Computed values

| formula | system | theory | remark | result |
|---|---|---|---|---|
| clean α-Al<sub>2</sub>O<sub>3</sub>(0001) slab | surface Al atom (bonded to 5 O; 1.1 Å below the adsorbate-free surface's top heavy atom; one of 2 alike) beside reacted NF3 (split into NO (with O from the slab, with no bond to the surface) and 3 × F (on Al)), surface coverage 0.73 nm⁻² | r2SCAN on r2SCAN+rVV10 geometries | other products may be lower | Al Bader charge (ground state) 2.48 e; net Bader charge of the core-ionized aluminum atom, core-hole charge included 2.92 e; full span of initial-state Al 2p3/2 XPS shifts within the set of like atoms (highest − lowest) 0.13 eV |
| AlN(0001) with 3/4 ML of F (1 ML = one per top-layer Al atom) | surface Al atom (bonded to 3 N, and to Cl of the adsorbate; 1.8 Å below the adsorbate-free surface's top heavy atom) beside reacted AlCl3 (split into AlCl2 (on Al and F) and Cl (on Al)), surface coverage 1.00 nm⁻² | r2SCAN on r2SCAN+rVV10 geometries | the slab has an unscreened polarization field; other products may be lower | Al Bader charge (ground state) 2.39 e; net Bader charge of the core-ionized aluminum atom, core-hole charge included 2.63 e |